With scalar-relativistic r2SCAN, we obtain for the isolated neutral Ar–Zr diatomic system (vs. E_cm, classical scattering on the repulsive part of V(r), lowest state found) (remark: not checked against measurements) a momentum-transfer cross section (at 100 eV) of 4.26 Å², a momentum-transfer cross section (at 300 eV) of 2.51 Å², a momentum-transfer cross section (at 1000 eV) of 1.24 Å² and a momentum-transfer cross section (at 3000 eV) of 0.591 Å².